Calculated properties

Q: What does DFT-PBEsol give for AuLaO in No. 129 (remark: doubtful: the gap is so narrow that the bands may be crossed or inverted)?
A: The calculated minimum direct band gap is 0.522 eV.

Q: What does HISS give for In<sub>4</sub>Sb<sub>3</sub>P in No. 8 (+2% uniaxial strain along [001], other dimensions held)?
A: The calculated minimum direct band gap is 0.260 eV, the total energy per atom referenced to zero strain is 3.965 meV per atom and the uniaxial stress (+ tensile, − compressive) is 1.899 GPa.

Q: What does HISS give for YKS<sub>2</sub> in No. 164 (on the lattice of KBiS2)?
A: The calculated minimum direct band gap is 4.681 eV.

Task: estimate the DD-r2SCANH+SOC result for HfPbSc<sub>2</sub>O<sub>6</sub> in No. 146.
Answer: calculated minimum direct band gap 4.655 eV

Q: What does DFT-HSE06 give for Ge<sub>3</sub>SnO<sub>8</sub> in No. 47?
A: The calculated minimum direct band gap is 3.084 eV.

Task: estimate the DFT-HSE06 result for PtHfSi in No. 216 (+2% uniaxial strain along [001], other dimensions held).
Answer: calculated minimum direct band gap 2.677 eV

Task: estimate the MS-B86bl result for theta-Al2O3 in C2/m (-1.5% uniaxial strain along [010]).
Answer: calculated minimum direct band gap 5.428 eV
Measurements on unstrained Al2O3 (α (sapphire), R-3c) find a band gap of 8.8 eV.

Task: estimate the DFT-HSE06 result for Bi<sub>2</sub>Ba<sub>2</sub>O<sub>2</sub>Se<sub>3</sub> in No. 12.
Answer: calculated minimum direct band gap 1.942 eV